At the HSE06 on r2SCAN geometries level, SiGe (F-43m) with V on 3.12% of the Si sites (7.3×10²⁰ cm⁻³) (ordered alloy, periodic array of neutral dopants, at the undoped r2SCAN lattice, no spin-orbit coupling) (remark: this method missed its lab check) shows a calculated ΔEg on doping (host-like band edges) of 0.067 eV.

At the HSE06 level, an O vacancy in the interfacial region of orthorhombic HfO2(100) on amorphous SiO2 (0.7 Å from interface 1, on the orthorhombic HfO2 side) (remark: one site in one model; a lower state of another sort isn't counted; this method missed its lab check) shows an E(+2/+1) − Ev, orthorhombic HfO2 of 4.44 eV.

According to BEEF-vdW on rev-vdW-DF2 geometries, an ordered monolayer of the amine C4H11N (R-NH2 → RNH2*, R = butyl) on pristine (110) facet of Cu (areal density 3.72 nm⁻², 1-molecule supercell) (remark: this kind of calculation missed its lab check; such changes were mostly too negative; a thicker slab binds a little more weakly) has a ΔΦ of -2.04 eV.

At the HSE06 on r2SCAN geometries level, an In atom (bonded to 5 O; 3.90 Å from the defect) at interstitial H (charge -1; as a hydroxyl; nearest metals Ga at 2.3 Å, Ga at 2.5 Å, Ga at 2.6 Å, Ga at 2.7 Å and Ga at 2.9 Å) in non-crystalline In-Ga oxide of metal composition In:Ga = 1:5 (remark: such values missed their lab check, which had only other elements; a learned potential made the glass; metals trap two of the electrons, and in HSE06 such forms are almost never as stable as charge +1; includes a lasting rearrangement of the glass) shows a C_Q(¹¹⁵In) of -268 MHz.

According to HSE06, interstitial Mn in B4C [Cm] (remark: a lower state may be missing; less sure for a partly filled d or f shell; the host's gap may be too narrow; this method missed its lab check) has a trap level Et − Ev (-1/-2) of 3.46 eV and a trap depth Ec − Et (-1/-2) of 0.35 eV.

At the r2SCAN-D4//ωB97X-D3(BJ) level, the gas-phase dissociative electron attachment e⁻ + MoO2(NH2)(iPr-amd) → MoO2(NH2) + iPr-amd⁻ (iPr-amd: N,N'-diisopropylacetamidinato) (remark: not checked against measurements) shows a thermochemical threshold at 0 K of 1.94 eV.

At the ωB97X-D3(BJ) level, gaseous NbCl4(OtBu) (name: (tert-butoxo)tetrachloroniobium) shows a Nb Hirshfeld charge of 0.80 e, an algebraically smallest Hirshfeld charge of an individual chlorine atom of -0.23 e, a highest Hirshfeld charge on any Cl atom of -0.19 e and a sum of Hirshfeld atomic charges over the tert-butoxido ligand of 0.04 e.

At the optB86b-vdW level, a bilayer of GaSe-type GaInS2 (S-Ga-In-S from the bottom) on GaSe in AbbA AccA stacking (stacking order: bottom → top, anions: uppercase, in-plane lattices: strained to match) (remark: not checked against measurements) shows an electrostatic potential difference (vacuum above minus vacuum below) of -310.3 mV.

At the PBEsol (partly with r2SCAN force constants) + T-matrix and Boltzmann transport level, Co on the Sn site in rutile SnO2 (neutral defect, S = 1/2, directionally averaged) (remark: the same calculation in r2SCAN missed its lab check; leaves out scattering by the defect's spin or reorientation; sensitive to a small gap between the defect's levels) shows a κ_lat(300 K) at a defect concentration of 1×10¹⁷ cm⁻³ of 38.4 W/m-K, a 300 K lattice thermal conductivity at a defect density of 1E18 cm-3 of 38.3 W/m-K, a lattice thermal conductivity (LTC) with 1 × 10^19 defects/cm^3 at T = 300 K of 37.4 W/m-K, a κL at 300 K with 1 × 10²⁰ defects/cm³ of 31.7 W/m-K and a phonon thermal conductivity at 300 K and a defect density of 1 × 10²¹ cm⁻³ of 18.0 W/m-K.

According to DD-RSH-CAM, a Ta interstitial defect in m-ZrO2 (remark: a lower state may be missing; spin-orbit coupling matters here, and is left out; less sure for a partly filled d or f shell; this method missed its lab check) has a trap level Et − Ev (0/-1) of 5.45 eV and a trap depth Ec − Et (0/-1) of 0.88 eV.

At the RPBE ΔSCF on r2SCAN+rVV10 geometries level, an F atom (bonded to C, and to Ti of the surface) of intact adsorbed CF3 on clean TiN(100) slab (surface coverage 0.86 nm⁻²) (remark: its lab check passed, but had no case like this) shows a F 1s core-level binding energy (CLBE, Fermi-level reference, aligned to one measured peak) of 686.19 eV.

At the HSE06 on r2SCAN geometries level, a Zn atom (bonded to 4 O at 1.95 to 2.00 Å) in non-crystalline Ga-Zn oxide of metal composition Ga:Zn = 1:5 (pristine structure from quench run 7) (remark: such values missed their lab check; a learned potential made the glass) shows a nuclear quadrupole coupling constant C_Q of ⁶⁷Zn of -16.4 MHz.

According to r2SCAN, an O atom (bonded to 4 In at 2.14 to 2.41 Å) in amorphous In2O3 (defect-free, quenched sample 6) (remark: such values missed their lab check; a learned potential made the glass) has a ¹⁷O quadrupolar coupling constant C_Q of -3.90 MHz and an asymmetry parameter of the nuclear quadrupole interaction of 0.22.

At the r2SCAN molecular dynamics level, a recoiling N atom in Si3N4 (β-Si3N4 structure, on a threefold axis, bonded to 3 Si, 182-atom cell at 0 K, kicked along [-0.96 1 -0.04 0.97], 15° from pointing at a bonded neighbour, on a line that passes 0.5 Å from the Si atom 1.7 Å ahead, one trajectory after a recoil of 42.8 eV) shows an instantaneous KE of the primary recoil (t = 2.32 fs) of 32.25 eV, an instantaneous KE of the primary recoil (t = 3.77 fs) of 12.99 eV, an instantaneous KE of the primary recoil (t = 5.58 fs) of 8.67 eV, an instantaneous KE of the primary recoil (t = 7.89 fs) of 12.62 eV, an instantaneous KE of the primary recoil (t = 12.16 fs) of 10.47 eV and an instantaneous KE of the primary recoil (t = 17.73 fs) of 7.33 eV.

According to r2SCAN+rVV10, polar orthorhombic (Pca21) Hf0.5Zr0.5O2 with Ge on 6.25% of the cation sites and Ti on 6.25% of the cation sites (stress-free, one quasi-random Hf14Zr14Ge2Ti2O64 cell, uniform polarization reversal with the polar and spacer layers swapping roles) has a mean anion shift relative to the cation sublattice of 0.438 Å and an effective charge per anion over the polarization reversal path of -1.93 e.

At the rev-vdW-DF2 level, Al(CH3)Cp adsorbed on Al-terminated Ni2Al3(10-11) (remark: this method missed its lab check) shows a formation energy E_f with respect to solid aluminum and gaseous CH4 and H2 of 5.23 eV.